{"formula": "Mg3Pt12Ag", "sg": "P4/mmm", "case": "neutral platinum vacancy defect (site 3 of 5), 32-atom supercell", "xc": "optB88-vdW", "density of states N(E) averaged over approximately EF ± 0.4 eV [states/eV per atom]": 0.770}
{"formula": "YScAuAg", "sg": "F-43m", "case": "neutral interstitial oxygen atom, 32-atom supercell", "xc": "optPBE-vdW", "density of states N(E) averaged over approximately EF ± 0.4 eV [states/eV per atom]": 0.776}
{"formula": "Hf6MnSn2", "sg": "P-62m", "xc": "DFT-PBEsol", "density of states N(E) averaged over approximately EF ± 0.4 eV [states/eV per atom]": 0.868}
{"formula": "Pb2HfNbO6", "sg": "I4mm", "xc": "MS2", "density of states N(E) averaged over approximately EF ± 0.4 eV [states/eV per atom]": 0.394}
{"formula": "Fe4TiSi3", "sg": "P4/mmm", "xc": "DFT-PBEsol", "density of states N(E) averaged over approximately EF ± 0.4 eV [states/eV per atom]": 0.396}
{"formula": "BaScAu", "sg": "P4/nmm", "xc": "DFT (r2SCAN)", "density of states N(E) averaged over approximately EF ± 0.4 eV [states/eV per atom]": 1.263}
{"formula": "Pt5Cu", "sg": "Cmmm", "xc": "vdW-DF-C09", "density of states N(E) averaged over approximately EF ± 0.4 eV [states/eV per atom]": 1.085}
{"formula": "ZrSnPt3Se10", "sg": "P3m1", "case": "neutral platinum vacancy defect (site 2 of 3), 45-atom supercell", "xc": "GFN1-xTB (tight binding)", "remark": "doubtful: it relaxed to a cell whose proportions differ from the given one's by over 8%", "density of states N(E) averaged over approximately EF ± 0.4 eV [states/eV per atom]": 0.557}
{"formula": "V12Al3Ge", "sg": "Pmmm", "case": "zinc on the aluminum site (site 2 of 2), 1-in-6 replacement", "xc": "DFT-PBEsol", "density of states N(E) averaged over approximately EF ± 0.4 eV [states/eV per atom]": 1.351}
{"formula": "Al2AsSb", "sg": "Cm", "case": "selenium on the antimony site (site 1 of 3), 1-in-8 replacement", "xc": "DFT (r2SCAN)", "density of states N(E) averaged over approximately EF ± 0.4 eV [states/eV per atom]": 0.238}
{"formula": "Ta2NbIn2Se6", "sg": "C2", "xc": "MS1", "density of states N(E) averaged over approximately EF ± 0.4 eV [states/eV per atom]": 0.314}
{"formula": "La7Bi3N2", "sg": "I4/mmm", "xc": "HISS", "density of states N(E) averaged over approximately EF ± 0.4 eV [states/eV per atom]": 0.602}